wurtzite indium antimonide by MACE-MPA-0+D3(BJ) (machine-learned potential) → bulk modulus K 44 GPa; vs expt.: InSb (zincblende, F-43m): bulk modulus = 47 GPa
rhombohedral Hf$_5$Al$_2$C$_3$ (space group R$\bar{3}$m, No. 166) by PET-OMAD-S (machine-learned potential) → bulk modulus K 139 GPa
monoclinic SiC (silicon carbide) (space group P2$_1$, No. 4) by DFT-PBEsol → bulk modulus K 142 GPa; vs expt.: SiC (3C, F-43m): bulk modulus = 218 GPa (XRD)
Li2TiO3 (space group Immm) by DFT-PBEsol → bulk modulus K 134 GPa
rocksalt zirconium monosulfide (space group Fm$\bar{3}$m, No. 225) by DFT-PBEsol → bulk modulus K 149 GPa
trigonal TlGaBi$_2$ (space group P3m1, No. 156) by PET-OMat-S (machine-learned potential) → bulk modulus K 30 GPa
tetragonal TaAs (tantalum arsenide) (space group I4$_1$md, No. 109) by DFT-PBE → bulk modulus K 175 GPa
cubic ordered GaAs$_{0.25}$Sb$_{0.75}$ (space group P$\bar{4}$3m, No. 215), in the unit cell of Ga$_4$PSb$_3$ by PET-MAD-S 1.6 (machine-learned potential) → bulk modulus K 60 GPa